Calculated properties

* clean silicon (001) 2×1 surface under an equibiaxial in-plane strain of +3.0%, reaction SiHCl3(g) → SiHCl2* + Cl* (dissociative adsorption; the two halves go to the two atoms of one dimer) at whichever two nearby dimer atoms give the lowest path (bare Si and bare Si), 2.51 nm² surface cell: HSE06-D3(BJ)//r²SCAN+rVV10 (remark: r2SCAN+rVV10 missed its lab check on barriers; a barrierless path may exist) activation barrier (from the adsorbed state) 0.09 eV, transition-state energy (relative to the separated reactants) -0.43 eV, reverse barrier 2.24 eV, overall barrier (largest rise from any state to a later one) 0.09 eV
* Si–H bond scission in SiHF$_2$-H by F⁻(aq), 3 additional explicit water molecules, 1 M etchant, associative mechanism: ωB97M-V/SMD//B3LYP-D4 (remark: this method missed its lab check; no saddle was found, so a constrained structure stands in for it) electronic energy of the first transition state relative to the separated reactants (Si-F forms) -19.8 kJ/mol
* pseudomorphic Pd overlayer on Zr(0001): RPBE (remark: the same calculation in r2SCAN+rVV10 missed its lab check on wetting; the slab's magnetism may be an artefact; this method wrongly makes the bulk metal magnetic) energy per atom to add monolayer 1 from the unstrained bulk metal (negative if it wets) -1.16 eV, energy per atom to add monolayer 2 from the unstrained bulk metal 0.59 eV, energy per atom to add monolayer 3 from the unstrained bulk metal 0.29 eV, change in surface energy from the first monolayer, against the bulk metal -2.02 J/m²
* elementary step cyclo[C(CH$_2$CH$_3$)(SiI)CHCHCHCH]* → C5H4Et* + SiI* on δ-Ni$_2$Si(100) (Ni termination, cell axes b < a < c): harmonic transition-state theory on optB88-vdW//rev-vdW-DF2 (remark: the same calculation in rev-vdW-DF2 missed its lab check on barriers; a bond is so stretched that an adsorbate may be little more than its pieces; only an estimate, as no saddle converged) log10 of the backward rate constant in s⁻¹ (300 °C, per site at unit coverages) 3.0